Within M06-SX, BiSbV<sub>2</sub>O<sub>8</sub> (Pnc2, #30) (remark: doubtful: it includes the strain energy of another functional's geometry) is found to have an alloy formation enthalpy from the Pbcn parent compounds BiVO<sub>4</sub> and SbVO<sub>4</sub> of -1.663 meV per atom.